Simulation summary

## NdDyC4 (C2/m, no. 12)
r2SCAN meta-GGA results
E_form: -0.33 eV per atom

## AgBiTe2 (R-3m, no. 166)
r2SCAN+rVV10 results
density: 8.15 g/cm^3
energy relative to competing phases: 15 meV atom⁻¹
E_coh: 2.84 eV per atom
experiment: AgBiTe2 (room-temperature phase, hexagonal): density 8.3 g/cm³ (298 K, not thermodynamically stable, X-ray)

## MgPdAl (P63/mmc)
r2SCAN, harmonic results
r2SCAN frequency of the lowest optical mode at Γ (negative values denote imaginary frequencies): 25 cm-1
largest vibrational wavenumber at the Brillouin-zone centre (r2SCAN, LO shift omitted): 365 cm-1
lowest wavenumber of the cell-doubling phonons calculated with r2SCAN (negative if imaginary): -45 cm-1
frequency of the most unstable phonon mode from r2SCAN (negative, or 0 if all modes are stable): -45 cm-1
maximum phonon frequency (r2SCAN): 381 cm-1

## K2Pb2O3 (I2_13, no. 199), (310)-oriented surface
r2SCAN meta-GGA results
surface energy: 0.45 J/m²

## CaTi4(PO4)6 (R-3, no. 148), (10-17)-oriented surface
r2SCAN meta-GGA results
remark: perhaps lowered by a distortion
surface energy: 1.02 J/m²

## ordered W0.625Mo0.375 (P4/mmm, no. 123), (001)-oriented surface
r2SCAN meta-GGA results
WF: 2.91 eV

## ordered ZnSe0.5S0.5 (P-4m2, no. 115)
the study of doping limits (r2SCAN, against HSE06's band edges) results
E_CBM − E_pin for n-type doping: -0.06 eV
p-type doping limit above the VBM: -0.43 eV
min(n-type doping limit below CBM, p-type doping limit above VBM): -0.43 eV

## SrAu2Se2 (I4_1/amd, no. 141)
r2SCAN meta-GGA results
remark: with spin-orbit coupling
energy relative to competing phases: 53 meV atom⁻¹

## Na4US5 (I4/m, no. 87)
r2SCAN meta-GGA results
atomic volume: 22.2 Å3/atom

## CePt2In2 (P2_1/m, no. 11)
r2SCAN+rVV10 results
remark: the magnetic order is undecided
largest local moment: 0.90 Bohr magnetons
magnetic polarization J: 0.00 T
absolute DOS spin polarization at E_F: 0.00 %
FM stabilisation energy against the most favourable competing order: -4 meV per magnetic atom

## Ca3Ga3N5 (P-1, no. 2)
r2SCAN meta-GGA results
magnetic moment per atom: 0.00 μB/atom

## MgCuAs (Pnma), (101) surface
r2SCAN+rVV10 results
surface energy: 0.97 J/m²

## Y2Ni12Sb7 (P-6, no. 174)
r2SCAN meta-GGA results
atomic volume: 16.0 Å3/atom

## RuB (P-6m2), (11-20) surface
r2SCAN+rVV10 results
WF: 4.38 eV

## Hf4GeC2 (Cmcm, no. 63), (130)-oriented surface
r2SCAN+rVV10 results
WF: 3.98 eV

## Y3Pt4Ga7 (C2/m, no. 12), (001)-oriented surface
r2SCAN+rVV10 results
surface energy: 1.38 J/m²